Computed values

PET-OMat-S (machine-learned potential) run on TiFePd2 (space group I4/mmm) finished: isotropic shear modulus μ (Hill approximation) = 69.56 GPa, Young's modulus (Voigt–Reuss–Hill average) = 175.9 GPa, elastic stiffness coefficient c11 = 171.2 GPa, elastic stiffness coefficient c12 = 118.4 GPa, elastic stiffness coefficient c13 = 81.93 GPa, elastic stiffness coefficient c33 = 213.0 GPa
r2SCAN meta-GGA run on CdPb6S7 (space group I4/mmm), +1% (001) biaxial strain finished: cell volume per atom = 26 Å³ per atom
GFN1-xTB (tight binding) run on C3Si (space group Pmma), +4.5% biaxial strain in the (001) plane finished: energy relative to the unstrained structure = 50.40 meV atom⁻¹, mean in-plane stress (negative in compression) = 20.47 GPa
PET-OMAD-S (machine-learned potential) run on HgMgP4Pb2 (space group I-4) finished: isotropic shear modulus μ (Hill approximation) = 20.91 GPa, Young's modulus (Voigt–Reuss–Hill average) = 55.55 GPa, elastic stiffness coefficient c11 = 69.75 GPa, elastic stiffness coefficient c12 = 45.86 GPa, elastic stiffness coefficient c13 = 45.30 GPa, elastic stiffness coefficient c33 = 73.14 GPa
DFT (PBEsol) run on FePd3 (space group P4/mmm) finished: cell volume per atom = 14 Å³ per atom
DFT (PBEsol) run on TaV8 (space group I4/mmm), -0.75% (001) biaxial strain finished: electronic density of states near the Fermi level (within about 0.2 eV) = 1.627 states/eV per atom, energy relative to the unstrained structure = 1.520 meV atom⁻¹, mean in-plane stress (negative in compression) = -2.268 GPa
PET-OMat-S (machine-learned potential) run on MgO6TaTi2 (space group R3), -1.6% (0001) biaxial strain finished: cell volume per atom = 11 Å³ per atom
r2SCAN meta-GGA run on CdHg2MgSe4 (space group P3m1) finished: a = 4.332 Å, c-axis length = 28.20 Å, crystallographic density D_x = 6.189 g/cm^3, mean nearest-neighbor separation = 2.639 Å, minimum distance from Mg to its nearest neighbors = 2.577 Å, maximum distance from Mg to its first-shell neighbors = 2.609 Å
r2SCAN meta-GGA run on Hf2Ni3CuGa2 (space group P3m1) finished: E_f = -0.6 eV per atom
HISS run on TiW3S4Se4 (space group P3m1) (remark: doubtful) finished: computed E_gap = 0.4 eV
HSE06 hybrid DFT run on BrCl5Cs2Sn (space group I4mm) finished: electron band mass = 0.59 m₀
BLYP run on Ca2IrO4 (space group I4/mmm), lattice fixed to that of Sr2IrO4 finished: electronic density of states near the Fermi level (within about 0.2 eV) = 0.563 states/eV per atom